Simulation summary

hexagonal Sc$_2$As(10$\bar{1}$0) surface (P$\bar{6}$2m, #189), 6.3 Å slab by MS-PBEl -> density of states within about 0.2 eV of the Fermi energy 1.054 states/eV per atom
monoclinic SrVP$_2$O$_8$ (C2/m, #12), neutral O vacancy ($\mathrm{Vac_{O}}$) (site 3 of 3), supercell size: 48 atoms by HISS (remark: doubtful) -> calculated widest gap in the density of states around E$_F$ 3.121 eV
monoclinic CoRh$_4$PtNi$_2$ (Cm, #8) by DFT-r2SCAN -> average nearest-neighbor distance around Co (CN = 12) 2.610 Å, average nearest-neighbor distance around Rh (CN = 12) 2.644 Å
orthorhombic Zr$_2$CrN$_3$(010) surface (Immm, #71), 9.0 Å slab by r2SCAN+rVV10 -> magnetic moment per atom 0.4 μ_B/atom
orthorhombic CdHg$_4$SeTe$_4$ (Imm2, #44) by DFT-PBEsol -> G$_H$ 13.86 GPa, Young's modulus (Voigt–Reuss–Hill average) 37.59 GPa, VRH Poisson's ratio 0.356, speed of sound (longitudinal, polycrystalline) 2.871 km s⁻¹, isotropic aggregate V$_S$ 1.359 km s⁻¹, Debye temperature derived from elastic moduli 141.5 K
corundum-type titanium sesquioxide, Ti-site Cr (CrTi), x_Cr = 25% by DFT-r2SCAN (remark: doubtful: the cells may be in different spin or electronic states, so their differences needn't come from the stated change) -> density of states within about 0.4 eV of the Fermi energy 0.482 states/eV per atom
Sr3AsSb (Pmmn), S substituting for As, 1 in 6 by DFT-r2SCAN -> substitution energy E$_{sub}$ -0.9 eV
cubic SiN$_2$ (Pa$\bar{3}$, #205), Si-site Nb (NbSi), substitution level 1/16 by MS-PBEl -> net magnetic moment of the simulation cell (spin only) 0.999 μ_B, largest atomic spin magnetic moment 0.760 μ_B